PBEsol predicts that Ru at the [1-10]-tilt Σ3 (111) symmetric grain boundary in bcc Mo (1.45 solute atoms per nm²) (remark: the same calculation in r2SCAN missed its lab check) has a segregation energy from its most stable site in bulk Mo (negative if bound) (most stable site) of -1.12 eV.